{"compound": "DMAS/bare IrO₂(110)", "system": "molecular adsorption, coverage 0.83 nm⁻²", "method": "vdW-DF2", "remark": "partly dissociated, with a bond stretched by over 18%; the thin slab distorts; at best metastable, as a reacted form is lower in r2SCAN+rVV10", "closest bonding distance of adsorbate H to surface Ir [Å]": 1.78}